Calculations on SrPt₃Al₂ (P6/mmm) with phonons alone in PBEsol, at 300 K yield an electron mean free path at 300 K of 15.8 nm.
Calculations on Li2CaAu4 (I4/mmm) with phonons alone in PBEsol, at 300 K yield an electron mean free path at 300 K of 16.3 nm.
Calculations on HfAl2 (Fd-3m) with phonons alone in PBEsol, at 300 K yield an electron mean free path at 300 K of 20.2 nm.
With phonons alone in PBEsol, at 300 K, we obtain for V₃IrB₄ (I4̄m2) an electron mean free path at 300 K of 3.4 nm.